Computed values

With HSE06 on r²SCAN geometries, we obtain for a Zn atom (bonded to 4 O; 3.00 Å from the defect) at an O vacancy with one H 3.1 Å away (charge -1; as H on metal; the missing O was bonded to 3 Ga; the metals nearest to the vacant site are Ga at 1.6 Å, Ga at 2.3 Å, Ga at 2.6 Å, Ga at 3.0 Å and Zn at 3.2 Å) in amorphous In-Ga-Zn-O (In:Ga:Zn = 1:4:1) (remark: such values missed their lab check; a learned potential made the glass; it may ionize in a larger cell; metals trap two of the electrons, and in HSE06 such forms are almost never as stable as charge +1; includes a lasting rearrangement of the glass; the sign means little, as η is near 1) a ⁶⁷Zn NMR quadrupolar coupling parameter C_Q of -10.3 MHz.
With HSE06 on r²SCAN geometries, we obtain for a Zn atom (with a share of the trapped electrons; neighbours O at 1.95, 2.01 and 2.07 Å; nearest metal Zn at 2.53 Å; 1.65 Å from the defect) at an O vacancy (charge 0; the missing O was bonded to 1 In and 3 Zn; nearest metals Zn at 1.5 Å, Zn at 1.7 Å, Zn at 1.8 Å, In at 2.8 Å and In at 2.9 Å) in In-Zn-O in the amorphous phase (In:Zn at. ratio 1:2) (remark: such values missed their lab check; a learned potential made the glass) a ⁶⁷Zn NMR quadrupolar coupling parameter C_Q of 10.2 MHz and an EFG asymmetry parameter η of 0.70.
Calculations on a Zn atom (bonded to 4 O; 3.68 Å from the defect) at an O vacancy holding two H (charge +2; as one H on metal and a hydroxyl; the missing O was bonded to 2 In and 2 Zn; nearest metals In at 1.9 Å, Zn at 2.1 Å, Zn at 2.2 Å, Ga at 3.1 Å and In at 3.2 Å) in amorphous In-Ga-Zn-O (In:Ga:Zn = 1:1:4) with LAK on r²SCAN geometries (remark: such values missed their lab check; a learned potential made the glass) yield a ⁶⁷Zn NMR quadrupolar coupling parameter C_Q of 17.5 MHz.
Calculations on a Zn atom (bonded to 4 O at 1.92 to 2.05 Å) in amorphous Ga-Zn oxide (Ga:Zn = 1:5) (defect-free, quenched sample 3) with LAK on r²SCAN geometries (remark: such values missed their lab check; a learned potential made the glass) yield a ⁶⁷Zn NMR quadrupolar coupling parameter C_Q of -18.9 MHz.
Calculations on a Zn atom (bonded to 4 O; 3.84 Å from the defect) at interstitial H (charge -1; as a hydroxyl; nearest metals Zn at 2.2 Å, Zn at 2.4 Å, Zn at 2.5 Å, Zn at 2.6 Å and Zn at 2.7 Å) in amorphous Ga-Zn oxide (Ga:Zn = 1:2) with r2SCAN (remark: such values missed their lab check; a learned potential made the glass; metals trap two of the electrons, and in HSE06 such forms are almost never as stable as charge +1; includes a lasting rearrangement of the glass) yield a ⁶⁷Zn NMR quadrupolar coupling parameter C_Q of 27.9 MHz and an EFG asymmetry parameter η of 0.46.
With LAK on r²SCAN geometries, we obtain for a Zn atom (bonded to 4 O; to 5 O without the defect; 2.46 Å from the defect) at interstitial H (charge -1; as H on metal; nearest metals In at 1.8 Å, Zn at 2.2 Å, Zn at 2.5 Å, In at 2.7 Å and In at 3.0 Å) in In-Zn-O in the amorphous phase (In:Zn at. ratio 2:1) (remark: such values missed their lab check; a learned potential made the glass; usually not the lowest form at this charge; includes a lasting rearrangement of the glass) a ⁶⁷Zn NMR quadrupolar coupling parameter C_Q of 24.2 MHz.
With r2SCAN, we obtain for a Zn atom (bonded to 4 O; 3.20 Å from the defect) at an O vacancy (charge +2; the missing O was bonded to 2 In and 1 Ga; nearest metals In at 2.2 Å, Ga at 2.8 Å, In at 3.0 Å, Zn at 3.2 Å and Ga at 3.3 Å) in amorphous In-Ga-Zn-O (In:Ga:Zn = 1:3:2) (remark: such values missed their lab check; a learned potential made the glass) a ⁶⁷Zn NMR quadrupolar coupling parameter C_Q of 30.4 MHz and an EFG asymmetry parameter η of 0.59.
With r2SCAN, we obtain for a Zn atom (bonded to 4 O; 3.72 Å from the defect) at an O vacancy holding one H (charge +1; as H on metal; the missing O was bonded to 2 In and 2 Zn; nearest metals Zn at 2.0 Å, In at 2.1 Å, In at 2.4 Å, Zn at 2.5 Å and Zn at 3.5 Å) in amorphous In-Ga-Zn oxide (In:Ga:Zn = 2:1:3) (remark: such values missed their lab check; a learned potential made the glass) a ⁶⁷Zn NMR quadrupolar coupling parameter C_Q of 19.0 MHz and an EFG asymmetry parameter η of 0.62.
Calculations on a Zn atom (bonded to 4 O; 3.72 Å from the defect) at interstitial H (charge -1; as a hydroxyl; nearest metals Zn at 2.3 Å, Zn at 2.3 Å, Zn at 2.5 Å, Zn at 2.5 Å and In at 2.6 Å) in amorphous In-Zn oxide (In:Zn = 1:5) with r2SCAN (remark: such values missed their lab check; a learned potential made the glass; it may ionize in a larger cell; metals trap two of the electrons, and in HSE06 such forms are almost never as stable as charge +1) yield a ⁶⁷Zn NMR quadrupolar coupling parameter C_Q of 22.0 MHz and an EFG asymmetry parameter η of 0.67.
Calculations on a Zn atom (bonded to 4 O; 3.15 Å from the defect) at an O vacancy (charge 0; the missing O was bonded to 2 Ga and 1 Zn; nearest metals Ga at 1.5 Å, Ga at 1.6 Å, Zn at 2.4 Å, Zn at 3.1 Å and Ga at 3.2 Å) in Ga-Zn-O in the amorphous phase (Ga:Zn at. ratio 2:1) with LAK on r²SCAN geometries (remark: such values missed their lab check; a learned potential made the glass) yield a ⁶⁷Zn NMR quadrupolar coupling parameter C_Q of -26.6 MHz.
With LAK on r²SCAN geometries, we obtain for a Zn atom (bonded to 4 O; 1.92 Å from the defect) at an O vacancy (charge +2; the missing O was bonded to 1 In and 3 Zn; nearest metals Zn at 1.9 Å, Zn at 2.4 Å, Zn at 2.4 Å, In at 2.6 Å and Zn at 3.1 Å) in amorphous In-Ga-Zn oxide (In:Ga:Zn = 2:1:2) (remark: such values missed their lab check; a learned potential made the glass) a ⁶⁷Zn NMR quadrupolar coupling parameter C_Q of 27.5 MHz.
Calculations on a Zn atom (bonded to 5 O; 3.79 Å from the defect) at an O vacancy holding one H (charge -1; as H on metal; the missing O was bonded to 1 In and 2 Ga; nearest metals Ga at 1.9 Å, In at 2.0 Å, Ga at 2.5 Å, Zn at 2.7 Å and In at 3.1 Å) in amorphous In-Ga-Zn-O (In:Ga:Zn = 1:2:1) with LAK on r²SCAN geometries (remark: such values missed their lab check; a learned potential made the glass; metals trap two of the electrons, and in HSE06 such forms are almost never as stable as charge +1; includes a lasting rearrangement of the glass) yield a ⁶⁷Zn NMR quadrupolar coupling parameter C_Q of -12.3 MHz.
Calculations on a Zn atom (bonded to 4 O; 2.56 Å from the defect) at interstitial H (charge -1; as a hydroxyl; nearest metals Zn at 2.2 Å, Zn at 2.3 Å, Ga at 2.4 Å, Ga at 2.5 Å and Zn at 2.6 Å) in Ga-Zn-O in the amorphous phase (Ga:Zn at. ratio 1:1) with r2SCAN (remark: such values missed their lab check; a learned potential made the glass; metals trap two of the electrons; includes a lasting rearrangement of the glass) yield a ⁶⁷Zn NMR quadrupolar coupling parameter C_Q of 20.3 MHz and an EFG asymmetry parameter η of 0.59.
Calculations on a Zn atom (bonded to 3 O; to 4 O without the defect; 1.72 Å from the defect) (the lower in coupling of 2 such) at an O vacancy (charge 0; the missing O was bonded to 1 Ga and 3 Zn; nearest metals Ga at 1.4 Å, Zn at 1.7 Å, Zn at 1.7 Å, Zn at 2.3 Å and Zn at 3.3 Å) in amorphous In-Ga-Zn-O (In:Ga:Zn = 1:1:2) with LAK on r²SCAN geometries (remark: such values missed their lab check; a learned potential made the glass) yield a ⁶⁷Zn NMR quadrupolar coupling parameter C_Q of 9.7 MHz.
Calculations on a Zn atom (bonded to 4 O; 3.92 Å from the defect) at an O vacancy with one H 4.2 Å away (charge -1; as H on metal; the missing O was bonded to 1 Ga and 3 Zn; the metals nearest to the vacant site are Zn at 1.4 Å, Zn at 1.4 Å, Zn at 1.6 Å, Zn at 3.4 Å and Zn at 3.4 Å) in amorphous In-Ga-Zn-O (In:Ga:Zn = 1:3:6) with r2SCAN (remark: such values missed their lab check; a learned potential made the glass; metals trap two of the electrons, and in HSE06 such forms are almost never as stable as charge +1) yield a ⁶⁷Zn NMR quadrupolar coupling parameter C_Q of -18.9 MHz and an EFG asymmetry parameter η of 0.54.
With HSE06 on r²SCAN geometries, we obtain for a Zn atom (bonded to 4 O; 3.82 Å from the defect) at an O vacancy (charge 0; the missing O was bonded to 1 In, 1 Ga and 1 Zn; nearest metals Zn at 1.5 Å, Ga at 1.7 Å, In at 2.5 Å, In at 3.1 Å and Ga at 3.4 Å) in amorphous In-Ga-Zn-O (In:Ga:Zn = 3:2:1) (remark: such values missed their lab check; a learned potential made the glass) a ⁶⁷Zn NMR quadrupolar coupling parameter C_Q of -23.9 MHz.
Calculations on a Zn atom (bonded to 4 O; 3.86 Å from the defect) at an O vacancy with one H 2.1 Å away (charge -1; as H on metal; the missing O was bonded to 2 In and 2 Zn; the metals nearest to the vacant site are Zn at 1.7 Å, In at 2.0 Å, Zn at 2.3 Å, In at 2.6 Å and Zn at 2.6 Å) in In-Zn-O in the amorphous phase (In:Zn at. ratio 1:3) with r2SCAN (remark: such values missed their lab check; a learned potential made the glass; it may ionize in a larger cell; metals trap two of the electrons, and in HSE06 such forms are almost never as stable as charge +1) yield a ⁶⁷Zn NMR quadrupolar coupling parameter C_Q of 14.2 MHz and an EFG asymmetry parameter η of 0.31.
With r2SCAN, we obtain for a Zn atom (bonded to 4 O; 3.00 Å from the defect) at an O vacancy (charge +2; the missing O was bonded to 2 In and 1 Ga; nearest metals In at 2.3 Å, Ga at 2.6 Å, In at 2.8 Å, Zn at 3.0 Å and In at 3.8 Å) in amorphous In-Ga-Zn oxide (In:Ga:Zn = 4:1:1) (remark: such values missed their lab check; a learned potential made the glass) a ⁶⁷Zn NMR quadrupolar coupling parameter C_Q of -27.2 MHz and an EFG asymmetry parameter η of 0.27.
Calculations on a Zn atom (bonded to 4 O at 1.97 to 2.04 Å) in amorphous In-Zn oxide (In:Zn = 5:1) (defect-free, quenched sample 3) with r²SCAN with semicore states (remark: such values missed their lab check; a learned potential made the glass) yield a ⁶⁷Zn NMR quadrupolar coupling parameter C_Q of 17.1 MHz.
Calculations on a Zn atom (bonded to 5 O; to 4 O without the defect; 2.50 Å from the defect) at two interstitial H from a split H2 (charge 0; as one H on metal and a hydroxyl; the metals nearest to either H are In at 1.7 Å, Zn at 2.5 Å, Ga at 2.6 Å, In at 2.6 Å and Ga at 3.0 Å) in amorphous In-Ga-Zn-O (In:Ga:Zn = 2:1:1) with HSE06 on r²SCAN geometries (remark: such values missed their lab check; a learned potential made the glass; the structure isn't a minimum in HSE06; the sign means little, as η is near 1) yield a ⁶⁷Zn NMR quadrupolar coupling parameter C_Q of -13.5 MHz.
With HSE06 on r²SCAN geometries, we obtain for a Zn atom (bonded to 4 O; 3.23 Å from the defect) at an O vacancy (charge 0; the missing O was bonded to 3 In and 1 Zn; nearest metals Zn at 1.6 Å, In at 2.1 Å, In at 2.3 Å, In at 2.8 Å and In at 2.9 Å) in amorphous In-Ga-Zn oxide (In:Ga:Zn = 5:1:6) (remark: such values missed their lab check; a learned potential made the glass; the sign means little, as η is near 1) a ⁶⁷Zn NMR quadrupolar coupling parameter C_Q of 17.4 MHz.
With HSE06 on r²SCAN geometries, we obtain for a Zn atom (bonded to 4 O; 3.58 Å from the defect) at an O vacancy holding one H (charge +1; as H on metal; the missing O was bonded to 2 In and 2 Ga; nearest metals Ga at 1.9 Å, In at 2.3 Å, Ga at 2.5 Å, In at 2.8 Å and Ga at 3.6 Å) in amorphous In-Ga-Zn-O (In:Ga:Zn = 2:3:1) (remark: such values missed their lab check; a learned potential made the glass) a ⁶⁷Zn NMR quadrupolar coupling parameter C_Q of 31.9 MHz.
With LAK on r²SCAN geometries, we obtain for a Zn atom (bonded to 4 O; 2.43 Å from the defect) at an O vacancy with one H 2.3 Å away (charge -1; as H on metal; the missing O was bonded to 1 In and 3 Zn; the metals nearest to the vacant site are In at 1.5 Å, Zn at 1.7 Å, Zn at 1.9 Å, Zn at 2.4 Å and Zn at 3.4 Å) in In-Zn-O in the amorphous phase (In:Zn at. ratio 1:1) (remark: such values missed their lab check; a learned potential made the glass; it may ionize in a larger cell; metals trap two of the electrons, and in HSE06 such forms are almost never as stable as charge +1) a ⁶⁷Zn NMR quadrupolar coupling parameter C_Q of 17.7 MHz.
With HSE06 on r²SCAN geometries, we obtain for a Zn atom (bonded to 4 O; 3.56 Å from the defect) at interstitial H (charge -1; as a hydroxyl; nearest metals In at 2.3 Å, Zn at 2.4 Å, In at 2.5 Å, In at 2.7 Å and In at 2.9 Å) in amorphous In-Ga-Zn-O (In:Ga:Zn = 10:1:1) (remark: such values missed their lab check; a learned potential made the glass; it may ionize in a larger cell; metals trap two of the electrons, and in HSE06 such forms are almost never as stable as charge +1; includes a lasting rearrangement of the glass) a ⁶⁷Zn NMR quadrupolar coupling parameter C_Q of 18.4 MHz.